First-principles data

According to DFT (PBEsol), rhombohedral BaTiO3 (No. 160) (+1.6% biaxial strain in the (0001) plane) has a strain energy E_s of 6.357 meV atom⁻¹ and a ⟨σ_∥⟩ (tension positive) of 4.850 GPa.
According to DFT (PBEsol), Sr2RuAgN (No. 123) has an average volume per atom of 21.6 Å3/atom.